First-principles data

When Bi2Pd3S6 (space group P-3m1) is calculated with rev-vdW-DF2, the heat of formation is -0.34 eV/atom.

We ran HSEsol on delafossite CuAlO2 (space group R-3m) and found that its magnetization M is 0.00 Bohr magnetons per atom.

We ran DFT (r2SCAN) on the (100) ScAlTiO5 surface (space group Pnma) and found that its specific surface energy is 1.14 J/m2.

We ran DFT (r2SCAN) on the (011) K6Sn2SiS9 surface (space group Pnma) and found that its valence band maximum below the vacuum level is 4.80 eV.

When Cu23O12 (space group P-3m1) is calculated with DFT (r2SCAN), the shear elastic modulus is 6 GPa and the modulus of elasticity is 17 GPa.

We ran DFT (r2SCAN) on the (103) LuTi2N2 surface (space group Immm) and found that its work function Φ is 3.07 eV.

We ran DFT (r2SCAN) on InAlO3 (space group Pnma) and found that its heat of formation is -2.54 eV/atom.

We ran DFT (r2SCAN) on the (01-15) surface of α-Sr3(PO4)2 (space group R-3m) and found that its specific surface energy is 0.79 J/m2.

When interstitial C in VNi12Si3 (space group Im-3m) is calculated with DFT (PBEsol), the binding energy of an extra carbon atom to the host lattice is -1.83 eV, the ΔV_rel(C_i) is 9.3 Å^3 and the M_tot(host cell + one C atom) − M_tot(host cell) is 0.00 Bohr magnetons.

We ran r2SCAN+rVV10 on the (010) surface of Ga2TeS (space group Pnnm) and found that its specific surface energy is 0.13 J/m2.

We ran DFT (r2SCAN) on Sc3Hf2B4N3 (space group P63/mmc) and found that its heat of formation is -1.56 eV/atom.

We ran r2SCAN+U on Ba6Cm2Mo3O18 (space group R-3) and found that its OER overpotential is 0.84 V, its ΔG(OH* → O*) is 2.07 eV, its OH adsorption free energy is 1.50 eV and its absolute deviation of the OH* → O* reaction free energy from 1.6 eV is 0.47 eV.

We ran DFT (r2SCAN) on Ba3Sc2Cu6Pb2O5 (space group Pmm2) and found that its V/N is 17.5 A^3/atom.

We ran DFT (r2SCAN) on Ru2TiAl (space group Pmma) and found that its magnetization M is 0.00 Bohr magnetons per atom.

We ran r2SCAN+rVV10 on Cs2Pd3Te4 (space group Fmmm) and found that its theoretical density is 6.18 g/cm^3, its decomposition energy ΔE_d (compound minus competing phases) is -32 meV atom⁻¹ and its cohesive energy E_c is 3.52 eV/atom.

We ran DFT (r2SCAN) on ThPd4Pt8 (space group I4/mmm) and found that its V/N is 16.6 A^3/atom.